Calculated properties

Ge-centred dangling bond with Si₂Ge back-bonds near the SiO2/Si0.5Ge0.5(001) interface with Si0.5Ge0.5 at its own relaxed lattice constant, 0.9 Å into the Si0.5Ge0.5 from interface 1, total charge 0, reaction: Ge-H + H′2 → Ge-H′ + HH′ by HISS (remark: one path at one site in one model; HSE06 and r2SCAN have different tops; the same calculation in HSE06 missed its lab check) → energy of the activated complex (ref. charge-neutral passivated site alone and free H2) 3.07 eV